{"formula": "interstitial H near the interface of amorphous SiO2 on amorphous InGaZnO4", "case": "1.9 Å into the amorphous InGaZnO4 from interface 2, bonded to 1 O at charge +1, bonded to 1 Zn at charge -1", "xc": "DFT (r2SCAN)", "remark": "one site in one model; shallow levels aren't counted", "stable charge across the gap of amorphous InGaZnO4 [e]": 1}
{"formula": "near-interface oxygen vacancy in a-Al₂O₃/a-InGaZnO₄", "case": "1.4 Å into the amorphous Al2O3 from interface 2", "xc": "TASK", "remark": "one site in one model; shallow levels aren't counted; a nearby site is lower; a lower state of another sort isn't counted; a lower structure may be missing", "stable charge across the gap of amorphous InGaZnO4 [e]": 2}
{"formula": "H interstitial near the amorphous HfO₂/amorphous InGaZnO₄ interface", "case": "1.3 Å into the amorphous HfO2 from interface 1, bonded to 1 O at charge +1, bonded to 2 Hf at charge -1", "xc": "hybrid DFT (HSE06)", "remark": "one site in one model; shallow levels aren't counted", "stable charge across the gap of amorphous InGaZnO4 [e]": 1}